First-principles data

H2O adsorbed on fluorinated MgO(111), with 13.1 bridging F per nm², coverage 1.09 per nm², intact by r2SCAN+rVV10 => shortest adsorbate-surface O(ads)···Mg(surf) contact (non-bonded) 3.32 angstrom, largest change in O–H bond distance upon adsorption 0.001 angstrom